First-principles data

crystal, symmetry, case, theory, result
Mo4Pt4Ru4TaW3, Immm, "biaxial ε∥ = -3%, (001) plane", HSE06, D(E) averaged from about 0.4 eV below to about 0.4 eV above EF 0.483 states/eV per atom; strain energy Es 50.74 meV atom⁻¹; mean in-plane stress (negative in compression) -18.65 GPa
CoFe3Ni7Pt, Pmmm, -, r2SCAN, D(E) averaged from about 0.4 eV below to about 0.4 eV above EF 0.545 states/eV per atom; degree of spin polarisation around EF -48.10 %; arithmetic mean of the Voigt and Reuss shear moduli 105.8 GPa; E_VRH 272.2 GPa; maximum local spin moment 3.225 μ_B; Poisson's ratio (Hill) 0.286
GeMnSc, Pnma, -, r2SCAN, D(E) averaged from about 0.4 eV below to about 0.4 eV above EF 0.642 states/eV per atom; maximum local spin moment 3.348 μ_B
SnGeSi7C3, Cm, -3% biaxial strain in the (001) plane, PBEsol, D(E) averaged from about 0.4 eV below to about 0.4 eV above EF 0.229 states/eV per atom; strain energy Es 17.64 meV atom⁻¹; mean in-plane stress (negative in compression) -5.845 GPa
Co2Ge3Zr, I4/mmm, -, PBEsol, D(E) averaged from about 0.4 eV below to about 0.4 eV above EF 0.637 states/eV per atom
Nb2O8TiW, Cmmm, -, WC, D(E) averaged from about 0.4 eV below to about 0.4 eV above EF 0.495 states/eV per atom
Cu3NiTa12, I4/mmm, -, r2SCAN, D(E) averaged from about 0.4 eV below to about 0.4 eV above EF 0.831 states/eV per atom
C4GaTi8, I4/m, -, LDA, D(E) averaged from about 0.4 eV below to about 0.4 eV above EF 0.634 states/eV per atom